DFT results

| Compound | System | Theory | Remark | Result |
|---|---|---|---|---|
| tetragonal P42/nmc ZrO₂ with Bi substituting 6.25% of the cation sites and charge-compensating vacancies on 1.56% of the O sites | zero stress, one Zr₃₀Bi₂O₆₃ special quasirandom structure (SQS) | r²SCAN+rVV10 | - | effective coordination number of Bi 5.9; mean bond length of bismuth atoms 2.298 angstrom; effective coordination number of Zr 6.5; mean bond length of zirconium atoms 2.150 angstrom; effective coordination number of O 3.3; mean bond length of oxygen atoms 2.157 angstrom |
| polar orthorhombic (Pca21) HfO₂ with Bi on 6.25% of the cation sites and compensating vacancies on 1.56% of the O sites | zero stress, one Hf₃₀Bi₂O₆₃ special quasirandom structure (SQS) | r²SCAN+rVV10 | - | effective coordination number of Bi 6.1; mean bond length of bismuth atoms 2.302 angstrom; effective coordination number of Hf 6.7; mean bond length of hafnium atoms 2.130 angstrom; effective coordination number of O 3.4; mean bond length of oxygen atoms 2.134 angstrom |
| tetragonal P42/nmc HfO₂ with Bi substituting 12.5% of the cation sites and charge-compensating vacancies on 3.12% of the O sites | zero stress, one Hf₂₈Bi₄O₆₂ special quasirandom structure (SQS) | r²SCAN+rVV10 | the tetragonal cell is distorted, and is tetragonal only on average | effective coordination number of Bi 5.8; mean bond length of bismuth atoms 2.309 angstrom; effective coordination number of Hf 6.6; mean bond length of hafnium atoms 2.133 angstrom; effective coordination number of O 3.3; mean bond length of oxygen atoms 2.144 angstrom |
| polar orthorhombic (Pca21) Hf₀.₅Zr₀.₅O₂ with Bi on 18.8% of the cation sites and compensating vacancies on 4.69% of the O sites | zero stress, one Hf₁₃Zr₁₃Bi₆O₆₁ special quasirandom structure (SQS) | r²SCAN+rVV10 | - | effective coordination number of Bi 5.8; mean bond length of bismuth atoms 2.317 angstrom; effective coordination number of Hf 6.6; mean bond length of hafnium atoms 2.135 angstrom; effective coordination number of Zr 6.3; mean bond length of zirconium atoms 2.134 angstrom |